| Compound | Symmetry | Method | Result |
|---|---|---|---|
| zinc hexafluorostannate | Pn-3 | DFT (r2SCAN) | density 4.35 g/cm³; energy above competing phases 8 meV/atom; cohesive energy 3.93 eV/atom |
| Tl2ThF6 | P-62m | DFT (r2SCAN) | density 7.98 g/cm³; energy above competing phases 0 meV/atom; cohesive energy 5.06 eV/atom |
| Ba3Nd8HgPd4O20 | I4/m | DFT (r2SCAN) | density 7.75 g/cm³; energy above competing phases 34 meV/atom |
| thallium calcium bromide | Cmcm | r2SCAN+rVV10 | density 5.07 g/cm³; energy above competing phases -22 meV/atom; cohesive energy 3.59 eV/atom |
| Hg5P2Cl4 | P21 | r2SCAN+rVV10 | density 6.56 g/cm³; cohesive energy 1.99 eV/atom |
| HoPt2Si2 | P4/nmm | DFT (r2SCAN) | density 11.95 g/cm³; energy above competing phases -57 meV/atom; states at Fermi level 0.44 per eV per atom |
| ThCr2Si2-type LuIr2Si2 | - | r2SCAN+rVV10 | density 12.88 g/cm³; energy above competing phases -72 meV/atom; cohesive energy 7.00 eV/atom; states at Fermi level 0.33 per eV per atom |
| NaSbAsF7 | P1 | DFT (r2SCAN) | density 3.67 g/cm³; energy above competing phases 20 meV/atom; cohesive energy 3.77 eV/atom |
| BaPaRhIr | P21/m | DFT (r2SCAN) | density 11.01 g/cm³; energy above competing phases 25 meV/atom; cohesive energy 5.94 eV/atom; states at Fermi level 0.56 per eV per atom |
| Pd2MnSn | Fm-3m | DFT (r2SCAN) | density 9.84 g/cm³; energy above competing phases -5 meV/atom; cohesive energy 4.20 eV/atom; states at Fermi level 0.38 per eV per atom |
| LaCuI4 | I41/a | DFT (r2SCAN) | density 5.52 g/cm³; energy above competing phases 61 meV/atom; cohesive energy 3.33 eV/atom |
| Hf2GeS6 | P-3m1 | r2SCAN+rVV10 | density 5.35 g/cm³; energy above competing phases 59 meV/atom; cohesive energy 5.27 eV/atom |